DFT results

amorphous In-Ga-Zn oxide (In:Ga:Zn = 1:2:1), O atom (bonded to 1 In, 1 Ga and 2 Zn; 3.02 Å from the defect) at interstitial H (charge +1; as a hydroxyl; nearest metals In at 2.6 Å, Zn at 2.7 Å, In at 2.8 Å, Zn at 2.9 Å and In at 3.0 Å) / r2SCAN (remark: not checked against measurements; a learned potential made the glass; without the cell's charged background, about 0.2 eV higher per unit of positive charge; with the core hole its sign may differ) / O 1s binding energy shift without final-state effects, relative to the O average in the defect-free film 0.24 eV / change in the atom's initial-state O 1s binding energy on introducing the defect 0.06 eV
AlN(0001), with three F for every four top Al atoms, after adsorbing 4.0 HF per nm², reaction HF(g) → HF(surface, split or whole), 1.00 nm² cell / (RPA+rSE)@PBEsol//r²SCAN+rVV10 (remark: not checked against measurements; a rebuilt layer, which a real surface needn't reach; the polar slab has an unscreened field) / mean reaction energy between zero coverage and this coverage -2.24 eV
RuTi in #221, one N atom captured by the Ru monovacancy, relative to the vacancy-free host, N adjacent to 1 Ru and 4 Ti, NH₃ as N source and H₂ as by-product, pure Ru as reservoir for the removed Ru / RPBE on rescaled r²SCAN geometries (remark: not checked against measurements) / heat of solution without zero-point correction 1.92 eV / dissolution energy with r2SCAN zero-point correction 1.52 eV
perovskite-phase CaTiO₃ with 1 lanthanum and 1 lithium co-substituted for calcium in every 8 formula units, configuration: lowest-energy found, stress: none, space group: Pm / r²SCAN+rVV10 (remark: not checked against measurements) / average Ca–ligand bond length 2.472 angstrom / shortest Ca bond length 2.310 angstrom / effective coordination number of Ca 7.8 / Δr_max(Ca) from the ideal site 0.32 angstrom / average La–ligand bond length 2.510 angstrom / shortest La bond length 2.391 angstrom
bare GaP(110) surface, etch step CF4(g) → CF3 (near the surface, with no covalent bond to it) + F (on 1 Ga) (CF4 breaking its C-F bond), in-plane supercell area: 1.25 nm2 / r²SCAN+rVV10 (remark: not checked against measurements; its electronic state is in doubt) / energy of reaction, separated reactants to product 1.54 eV
Cu substituting for Co at the coincidence interface of Si-terminated CoSi2(111) with bcc Ta(110), interfacial solute density of one atom per 1.22 nm², 5:8 surface cells in coincidence at 24.7°, tantalum layer strained by 0.5% and -1.5% / PBEsol (remark: not checked against measurements; an idealized interface, with no sites tried inside the Ta) / E_seg,min (from a substitutional site in bulk CoSi₂, negative if bound) -0.03 eV
CH₃OH* → CH₃O* + H* on Ru(0001) already carrying 11.8 × 10¹⁴ O adatoms/cm², periodic surface cell of 1.02 square nanometres / harmonic transition-state theory on r²SCAN+rVV10//rev-vdW-DF2 (remark: the same calculation in rev-vdW-DF2 missed its lab check on clean surfaces' barriers) / log10 k_f(200 °C) in s⁻¹ 0.0 / log10 k_f(300 °C) in s⁻¹ 2.3 / log10 k_f(400 °C) in s⁻¹ 3.9 / log₁₀(k_−1/s⁻¹), reverse step, per site with θ = 1 for each reacting adsorbate, T = 300 °C 4.5 / log10 γ (reaction probability per gas-phase collision with the surface, no blocking by the layer, 300 °C) -6.4
interface model 3 of SiO₂ on Si(001), Si dangling bond (backed by three Si, a model of the Pb1 centre) near the interface, 1.0 Å into the Si from interface 1, total charge -1, reaction: Si-H → bare Si + H in a nearby bond / r2SCAN (remark: one path at one site in one model; the bonds that change differ from those named; the same calculation in HSE06 missed its lab check) / reverse barrier 0.23 eV